First-principles data

Compound, Space group, System, Theory, Remark, Result, experiment
ScMnGa₄, Pmma, -, r²SCAN, -, Mn quadrupolar coupling magnitude 16.6 MHz; highest ν_NQR(Mn) 4.58 MHz, -
InIrCl6, C2, 193Ir Mössbauer spectrum, r2SCAN+rVV10, -, quadrupolar splitting for Ir -0.16 mm/s; principal component of the electric field gradient at the iridium site -1.03 ×10²¹ V/m²; EFG asymmetry (Ir) 0.27, -
alpha-Bi₂Se₃, -, -, "HSE06, corrected for spin-orbit coupling", -, formation energy -0.28 eV/atom, formation enthalpy = -140.2 kJ/mol
MnRh6Cu, P4/mmm, -, r2SCAN + SOC, -, magnetocrystalline anisotropy constant 0.47 MJ/m³; anisotropy energy E_ani 0.31 meV per magnetic atom, -
BaSr₂Te₃, P3̄m1, -, HSE06 + SOC, -, "undoped thermopower at 900 K with ∇T along a -326 μV/K; Sc (undoped, 900 K) -306 μV/K", -
ordered In₀.₂₅Al₀.₇₅Sb, P4̄3m, cerium incorporated on the indium sublattice (Ce_In), r2SCAN+rVV10 with HSE06 band edges, -, (0/-) level relative to the valence band maximum 1.31 eV; (0/-) level's depth below the conduction band minimum 0.19 eV, -
Ni₆IrPt, P4/mmm, 193Ir Mössbauer spectroscopy, r²SCAN, -, quadrupolar splitting for Ir -0.21 mm/s; principal component of the electric field gradient at the iridium site -1.36 ×10²¹ V/m²; EFG asymmetry (Ir) 0.00, -
Y2WO6, P212121, electrons, HSE06, -, maximum power factor divided by relaxation time at 300 K 4.2 ×10¹⁰ W/(m K² s); maximum power factor divided by relaxation time at 600 K 5.1 ×10¹⁰ W/(m K² s); maximum power factor divided by relaxation time at 900 K 5.6 ×10¹⁰ W/(m K² s), -
Pb₂ZrTiO₆, R3m, "nickel incorporated on the titanium sublattice (Ni_Ti), at the allowed chemical potentials that minimize its formation energy", r2SCAN with HSE06 band edges, -, midgap formation energy -0.08 eV, -
Ca₄AgZn₂, I4/mmm, -, r²SCAN, -, net spin moment 0.00 μB per atom, -
Y8AuAs3Te4, R-3m, -, r2SCAN+rVV10, -, principal component of the electric field gradient at the gold site 5.18 ×10²¹ V/m²; EFG asymmetry (Au) 0.00; Au quadrupolar coupling magnitude 68.6 MHz; highest ν_NQR(Au) 34.3 MHz, -
Sr₂Bi₂O₇, Imma, interstitial strontium (Srᵢ), r2SCAN with HSE06 band edges, further charges may be stable, (+/0) level relative to the valence band maximum 1.66 eV, -